Simulation summary

r2SCAN meta-GGA predicts that KNaSe3 (space group Cmc21) has a calculated density of 3.54 g cm⁻³ and a cohesive energy of 2.75 eV/atom.
r2SCAN+rVV10 gives CsGaTe2 (space group C2/c) a net spin moment of 0.0 μB per atom.
r2SCAN meta-GGA gives monoclinic InGaO3 (space group C2/m) an optical dielectric constant calculated with r2SCAN of 3.87.
a learned potential, quasi-harmonic to first order, on a structure that the potential relaxed and DFT didn't gives YRhB4 (space group Cmmm) a thermal expansion coefficient along the c axis at 300 K from a machine-learned potential of 9.6 10⁻⁶/K.
a fit to the RPA's screening (on r2SCAN's bands) gives RbSmSe2 (space group R-3m) a reciprocal screening length of 1.18 Å⁻¹.
vdW-DF-cx gives Sr2Cu3O5 (space group Immm) a formation energy of -1.5 eV/atom.
r2SCAN+rVV10 predicts that KH3TeO4 (space group P21) has a net spin moment of 0.0 μB per atom.
r2SCAN+rVV10 gives NaSrBiI2 (space group P4/nmm) a calculated density of 5.28 g cm⁻³, a ΔE vs. competing phases of 125 meV per atom, a cohesive energy of 2.98 eV/atom and an electronic density of states at the Fermi level N(EF) of 0.15 per eV per atom.